Computed values

Calculations on BaBr5Cu (C2/c) with r²SCAN+rVV10 yield an electron mass (along [10−1]) of 0.30 m_e, an electron mass (along b) of 0.77 m_e and an electron mass (at 4° from [101]) of 35 m_e.
Calculations on LaPd2Al5 (Immm) with r2SCAN yield a mean interband ε2 from 800 to 2500 nm of 27.
With r2SCAN, we obtain for MgPt5Sc6 (Immm) a width of hyperbolic range of 0.00 eV and a mean interband ε2 from 800 to 2500 nm of 43.
With r2SCAN, we obtain for AgCa2Sn (Fm-3m) a states at the Fermi level of 0.50 per eV per atom.
Calculations on B2Eu3F3O6 (C2/c) with r2SCAN yield a volume of 11.8 Å³ per atom.
With r2SCAN, we obtain for AlBa2Mg6Zn (R-3m) a resistivity times mean free path along worst axis of 54.5 ×10⁻¹⁶ Ω m².
With r2SCAN, we obtain for NbPd2Rh (P4/mmm) an electrons per atom (filled shells, Nb 4d) of 4.0, a band centre from the Fermi level (filled shells, Nb 4d) of -3.70 eV, an electrons per atom (filled shells, Rh 4d) of 8.3, a band centre from the Fermi level (filled shells, Rh 4d) of -3.13 eV, an electrons per atom (filled shells, Pd 4d) of 9.2 and a band centre from the Fermi level (filled shells, Pd 4d) of -3.92 eV.
Calculations on Cs2PuO3 (Cmc21) with r2SCAN yield an electron mass (along c) of 36 m_e.
With r2SCAN, we obtain for Nb5Sn3Zn (P63/mcm) an electrons per atom (filled shells, Sn 5p) of 2.8 and a band centre from the Fermi level (filled shells, Sn 5p) of -3.45 eV.
With r²SCAN+U, we obtain for AmB4Fe3O12 (C2) a hole mass (along a) of 34 m_e.
Calculations on K3AsBr6 (P21/c) with r²SCAN+rVV10 shifted to the HSE06 gap yield a refractive index at 589 nm (nearly perpendicular to the bc plane) of 2.06, a refractive index at 589 nm (at 5° from c) of 2.06 and a refractive index at 589 nm (along b) of 2.08.
With r2SCAN, we obtain for AuGaY (P-6m2) a colour CIELAB (L*) of 78, a colour CIELAB (a*) of -3, a colour CIELAB (b*) of 11 and a colour CIELAB (C*) of 12.